Simulation summary

We ran r²SCAN+rVV10 on an isolated slab of 6 cation layers cleaved from bulk rutile TiO$_2$ (P42/mnm) along the (101) plane (3 adsorbed H$_2$O per face in a 2×1 cell (50 Å²)) (remark: not checked against measurements; sensitive to the arrangement of H; the k-mesh can miss a band edge) and found that its ionization energy of the surface with the higher vacuum level is 6.33 eV, its E$_{vac}$ − E$_{VBM}$ at the surface with the lower E$_{vac}$ is 6.26 eV, its electron affinity of the surface with the higher vacuum level is 3.90 eV, its electron affinity E$_{ea}$ of the termination with the lower vacuum energy is 3.83 eV and its calculated band gap (counting any surface states) is 2.4 eV.
We ran RPBE on rescaled r²SCAN geometries on the In-Rh pair (In on Cu's site and Rh on Cu's site) in cubic Cu (#225) (108-atom host supercell) (remark: not checked against measurements; only an order of magnitude, with no vibrational entropy) and found that its log₁₀ K$_{eq}$ for the pairing reaction X + Y ⇌ XY at 100 °C (dilute limit, concentrations normalized per host atom) is 3.3 and its log₁₀ K$_{eq}$ for the pairing reaction X + Y ⇌ XY at 400 °C (dilute limit, concentrations normalized per host atom) is 2.4.
We ran rev-vdW-DF2 on the CH$_2$C(C)CHCHC–ScSi(010) adsorption system (scandium/silicon surface termination, Miller indices in the c < a < b setting) and found that its total net Bader charge summed over the adsorbate atoms is -3.40 e, its adsorption-induced work function change at a coverage of one adsorbate per 1.16 nm² is 0.47 eV and its highest harmonic vibrational frequency of the adsorbate is 3107 1/cm.
We ran r²SCAN+rVV10 on (diisopropylamino)silane adsorbed on a full inhibitor layer of butanethiol (bound by BuSH → C4H9S* + ½ H2; 5.7 per nm²) on bare Ru(0001) (1.57 nm² cell) and found that its closest Si···H contact, Si of the molecule to H of an inhibitor is 2.99 angstrom, its vertical position of the precursor's Si atom relative to the topmost non-hydrogen atom of the unperturbed layer, positive above is 2.0 angstrom and its net Bader charge of the adsorbed molecule is 0.02 e.
We ran LAK on r²SCAN geometries on an In atom (bonded to 5 O; 3.00 Å from the defect) at interstitial H (charge -1; as H on metal; nearest metals Ga at 1.5 Å, Zn at 2.7 Å, Ga at 2.8 Å, Ga at 3.0 Å and In at 3.0 Å) in reduced-density amorphous InGaZnO$_4$ (ρ = 5.24 g cm⁻³) (remark: such values missed their lab check, which had only other elements; a learned potential made the glass; usually not the lowest form at this charge) and found that its QCC C_Q for In-115 is 366 MHz.
When the reaction Mo(CO)6 → Mo(CO)5* + CO on dried amorphous SiO$_2$ surface exposing strained Si sites (free OH density 1.4 nm⁻²) (1.45 nm² supercell, gas pressure 10 Pa) is calculated with transition-state theory on r²SCAN+rVV10 (remark: this method missed its lab check on sticking probabilities; one patch of a glass that a learned potential made; the slab has a lower form), the log10(r$_{net}$ / s⁻¹) per site at 150 °C, competing reactions neglected is -8.5, the log10(r$_{net}$ / s⁻¹) per site at 250 °C, competing reactions neglected is -6.8, the log10(r$_{net}$ / s⁻¹) per site at 350 °C, competing reactions neglected is -5.7 and the log10(r$_{net}$ / s⁻¹) per site at 450 °C, competing reactions neglected is -4.9.
We ran PBEsol on CaCdSn (P-62m) (r2SCAN structure) and found that its mean Fermi velocity v$_F$ is 4.69 ×10⁵ m/s.
We ran r²SCAN ΔSCF on an O atom (neighbours Zn at 1.90 Å (which has 4 O), Zn at 1.91 Å (4 O), In at 2.00 Å (4 O); 3.73 Å from the defect) at an O vacancy (charge +2; the missing O was bonded to 1 Ga and 2 Zn; nearest metals Ga at 1.8 Å, Zn at 2.6 Å, Zn at 3.0 Å, Zn at 3.3 Å and Zn at 3.5 Å) in amorphous mixed oxide of indium, gallium and zinc in the atomic proportions 1:3:6 (remark: not checked against measurements; a learned potential made the glass; includes a lasting rearrangement of the glass; without the cell's charged background, about 0.2 eV higher per unit of positive charge) and found that its O 1s BE shift vs. mean O BE of the defect-free film is -0.54 eV.
We ran scalar-relativistic ωB97M-V on the He + Os system (two neutral atoms in free space) (most stable electronic state found within the spin-unrestricted approach) (remark: unlike r2SCAN's) and found that its difference between the numbers of majority- and minority-spin electrons at 0.35 Å is 2, its difference between the numbers of majority- and minority-spin electrons at 0.4 Å is 2, its difference between the numbers of majority- and minority-spin electrons at 0.45 Å is 2, its difference between the numbers of majority- and minority-spin electrons at 0.5 Å is 2, its difference between the numbers of majority- and minority-spin electrons at 0.6 Å is 2 and its difference between the numbers of majority- and minority-spin electrons at 0.7 Å is 2.
When the dissociation of SnF$_3$I into SnF$_3$ and I in the gas phase is calculated with r²SCAN-D4//ωB97X-D3(BJ) (remark: not checked against measurements), the bond dissociation energy at 0 K is 2.42 eV.
We ran HSE06 ΔSCF on r²SCAN geometries on a F dopant on an O site next to a N dopant on an O site in baddeleyite-type HfO$_2$ (charge 0, on the O site with 3 Hf at 2.04 to 2.14 Å and the O site with 4 Hf at 2.14 to 2.25 Å, atom: N with 4 Hf at 2.11 to 2.19 Å, 1 F at 2.54 Å and 3 O at 2.63 to 2.72 Å, part of the defect) (remark: such values missed their lab check) and found that its N 1s XPS chemical shift vs. N on the O site (q = -1) is 0.38 eV.
When orthorhombic Lu$_3$Cu$_4$Ge$_4$ (#71) (relaxed using the r2SCAN functional, a the shortest axis and c the longest) is calculated with HSE06 + Boltzmann transport with a constant mean free path (remark: the same calculation in r2SCAN missed its lab check; so anisotropic that a polycrystal's value can lie far from the mean), the single-band carrier concentration at 295 K from the absolute value of the mean R$_H$ is 0.791 ×10²² cm⁻³ and the carrier Hall mobility normalised to a mean free path of 1 nm at 295 K is 2.62 cm² V⁻¹ s⁻¹.
When an O atom (in C5H13O2Si; bonded to C and Si; one of 2 alike) of the adsorbed product of the step N-H* + Si(nPr)(OMe)3 → N-Si(nPr)(OMe)2* + MeOH on β-Si$_3$N$_4$ (0001) facet functionalized with NH$_2$ at 6.0/nm² and NH at 6.0/nm² (adsorbate coverage of 0.67 per nm²) is calculated with HSE06 ΔSCF on r²SCAN+rVV10 geometries (remark: not checked against measurements; the product may have lower forms), the core-level O 1s binding-energy shift (relative to O bonded to C and Si in gaseous Si(nPr)(OMe)3) is -1.48 eV.
When the aqueous cleavage of the Si-O bond of SiH-O at a corner of the cage Si4O6, whose other corners bear H (a cluster model of hydrogen silsesquioxane) by acid hydrolysis with H3O⁺ (with 3 extra explicit water molecules and 1 M etchant, via an associative route) is calculated with PBE0-D3(BJ)/SMD//B3LYP-D4 (remark: this method missed its lab check; probably too high, as the hydronium must stay beside the bond), the complexation free energy at 25 °C (reactant complex minus separated reactants) is 31.1 kJ mol⁻¹, the G(TS1) − G(separated reactants) for Si–O formation at 25 °C is 64.0 kJ mol⁻¹, the relative Gibbs energy of the intermediate adduct (25 °C, separated reactants taken as zero) is 56.1 kJ mol⁻¹, the free energy at 25 °C of the transition state TS2 for Si–O cleavage with 2-fold H transfer relative to the reactants at infinite separation is 57.6 kJ mol⁻¹ and the ΔG(separated reactants → product complex) at 25 °C is -29.9 kJ mol⁻¹.
We ran B2GP-PLYP-D3(BJ)//ωB97X-D3(BJ) on the gas-phase ion-pair dissociation e⁻ + SnOBr → SnO⁺ + Br⁻ + e⁻ (remark: not checked against measurements) and found that its thermochemical onset at 0 K is 7.68 eV.
When the reaction CH2CC* → CHCC* + H* on Al/Co-terminated CoAl(110) is calculated with harmonic transition-state theory on r²SCAN+rVV10//rev-vdW-DF2 (remark: the same calculation in rev-vdW-DF2 missed its lab check on barriers; the slab's lower magnetic state isn't used), the log10 of the rate constant of the forward reaction in s⁻¹ at 200 °C is 5.3, the log10 of the rate constant of the forward reaction in s⁻¹ at 300 °C is 6.5, the log10 of the rate constant of the forward reaction in s⁻¹ at 400 °C is 7.3 and the lg(k$_{rev}$/s⁻¹) at 300 °C, site-normalised, unit coverages is 5.1.